Simulation summary

Within DFT (r2SCAN), CsSc3Os2Sn [I4/mmm] is found to have a bulk modulus B of 35 GPa. CaCu2HfO4 [Pnnm] was studied in DFT (r2SCAN), where its volume per atom equals 14.2 Å^3/atom. pseudobrookite-type Ga$_2$TiO$_5$ was studied in the study of doping limits (r2SCAN, against HSE06's band edges), where its depth of the n-type pinning level below the bottom of the conduction band equals 0.64 eV and its p-type Fermi-level pinning energy above the valence-band maximum equals 2.46 eV. CsAgIn$_2$O$_4$ [P-3m1, #164] was studied in r2SCANh, where its volume per atom equals 15.8 Å^3/atom.